Simulation summary

formula & symmetry & measured & theory & remark & result \\
\hline
Dy$_2$SnS$_5$ & No. 55 & - & GW (G0W0 from r2SCAN) & 4f levels left out & theoretical minimum direct band gap 1.19 eV; renormalisation factor Z at the valence-band maximum 0.75; quasiparticle residue at the bottom of the conduction band 0.78; theoretical E$_g$^SOC 1.15 eV; theoretical smallest direct gap including spin–orbit coupling (SOC) 1.19 eV \\
FrCuHfSe$_3$ & No. 11 & - & r2SCAN+rVV10 & - & theoretical minimum direct band gap 0.62 eV; theoretical E$_g$^SOC 0.55 eV; theoretical smallest direct gap including spin–orbit coupling (SOC) 0.61 eV \\
bismuth trioxide & No. 6 & Bi2O3 (phase not stated): band gap 2.8 eV (n-type electrode); Bi2O3 (β, tetragonal, P-421c): band gap 2.58 eV & HSE & - & theoretical minimum direct band gap 3.23 eV; theoretical E$_g$^SOC 2.58 eV; theoretical smallest direct gap including spin–orbit coupling (SOC) 3.09 eV \\
KTaCl2F4 & P42/mcm & - & HSE & - & theoretical minimum direct band gap 5.80 eV; theoretical E$_g$^SOC 5.66 eV; theoretical smallest direct gap including spin–orbit coupling (SOC) 5.72 eV \\
BaNb$_2$Xe$_5$F$_{22}$ & No. 69 & - & HSE & - & theoretical minimum direct band gap 4.93 eV; theoretical E$_g$^SOC 4.59 eV; theoretical smallest direct gap including spin–orbit coupling (SOC) 4.72 eV \\
CsMgAs & No. 129 & - & HSE & - & theoretical minimum direct band gap 1.87 eV; theoretical E$_g$^SOC 1.70 eV \\
Tl$_2$MgGeSe$_4$ & No. 121 & - & r2SCAN+rVV10 & - & theoretical minimum direct band gap 0.84 eV; theoretical E$_g$^SOC 0.63 eV \\
Cs$_2$CaZnF$_6$ & No. 164 & - & HSE & - & theoretical minimum direct band gap 7.38 eV; theoretical E$_g$^SOC 7.37 eV \\
Cs$_2$NaCrCl$_6$ & No. 164 & - & HSE & - & theoretical minimum direct band gap 4.27 eV \\
Ru-1212 & No. 123 & - & HSE & - & theoretical minimum direct band gap 1.60 eV \\
Tl$_3$PaU$_3$S$_8$ & No. 166 & - & HSE & - & theoretical minimum direct band gap 0.69 eV \\
sulphur & No. 70 & S (orthorhombic, Fddd): band gap 2.6 eV & HSE & - & theoretical minimum direct band gap 2.62 eV; theoretical E$_g$^SOC 2.58 eV \\
LiMnP & No. 129 & - & HSE & - & theoretical minimum direct band gap 1.84 eV \\
Li$_2$PbTcCl$_8$ & No. 2 & - & HSE & - & theoretical minimum direct band gap 2.67 eV \\
Rb2PaI5Br & I4mm & - & HSE & - & theoretical minimum direct band gap 3.23 eV \\
Ca$_5$V$_3$O$_{13}$ & No. 176 & - & HSE & - & theoretical minimum direct band gap 3.44 eV \\
cuspidine (Ca$_4$Si$_2$O$_7$F$_2$) & - & - & HSE & - & theoretical minimum direct band gap 6.55 eV; theoretical E$_g$^SOC 6.45 eV \\
Rb$_2$Ag$_2$GeSe$_4$ & No. 70 & Rb2Ag2GeSe4 (orthorhombic): band gap 1.83 eV & HSE & - & theoretical minimum direct band gap 2.23 eV; theoretical E$_g$^SOC 2.18 eV \\
BaLaSi$_4$N$_7$ & No. 186 & - & HSE & - & theoretical minimum direct band gap 3.89 eV; theoretical E$_g$^SOC 3.71 eV \\
stannite CCdTS & - & band gap 1.39 eV (tetragonal), optical gap 1.37 eV & HSE & - & theoretical minimum direct band gap 1.07 eV; theoretical E$_g$^SOC 1.06 eV; theoretical smallest direct gap including spin–orbit coupling (SOC) 1.06 eV \\
Hf$_2$NiPdSn$_2$ & No. 6 & - & HSE & - & theoretical minimum direct band gap 0.41 eV; theoretical E$_g$^SOC 0.29 eV; theoretical smallest direct gap including spin–orbit coupling (SOC) 0.41 eV \\
orthorhombic Ga2Se3 & Imm2 & Ga2Se3 (phase not stated): band gap 1.9 eV; Ga2Se3 (α, sphalerite, F-43m): smallest direct gap 2.1 eV & HSE & - & theoretical minimum direct band gap 1.72 eV; theoretical E$_g$^SOC 1.60 eV \\
PaSn2Br8 & C2/m & - & HSE & - & theoretical minimum direct band gap 2.95 eV \\
K$_3$CdIn$_3$Br$_8$ & No. 166 & - & HSE & - & theoretical minimum direct band gap 3.57 eV; theoretical E$_g$^SOC 3.50 eV \\
Tl$_2$PaI$_2$Cl$_4$ & No. 12 & - & HSE & - & theoretical minimum direct band gap 3.10 eV \\
CsHgRuBr6 & C2 & - & HSE & - & theoretical minimum direct band gap 1.79 eV \\
C$_{16}$H$_{14}$CaN$_2$O$_4$ & No. 15 & - & r2SCAN+rVV10 & - & theoretical minimum direct band gap 2.96 eV \\
PbZrSiO$_5$ & No. 15 & - & r²SCAN & - & theoretical minimum direct band gap 4.08 eV; theoretical E$_g$^SOC 3.55 eV \\
C10H13BiCl2O2 & P-1 & - & HSE & - & theoretical minimum direct band gap 4.37 eV; theoretical E$_g$^SOC 3.91 eV; theoretical smallest direct gap including spin–orbit coupling (SOC) 3.92 eV \\
AuRuF$_6$ & No. 12 & - & HSE & - & theoretical minimum direct band gap 1.28 eV \\
monoclinic K2HgSnO4 & C2 & - & HSE & - & theoretical minimum direct band gap 3.31 eV; theoretical E$_g$^SOC 2.69 eV; theoretical smallest direct gap including spin–orbit coupling (SOC) 3.32 eV \\
Li2MoO4 & R-3 & - & HSE & - & theoretical minimum direct band gap 5.99 eV; theoretical E$_g$^SOC 5.94 eV \\